{"compound": "cubic NiTa", "space_group": "Pm-3m", "system": "on the lattice of TaCu", "method": "LDA", "density of electronic states g(E) within roughly 0.2 eV on either side of the Fermi level [states/eV per atom]": 1.329, "largest on-site spin moment [Bohr magnetons]": 0.000}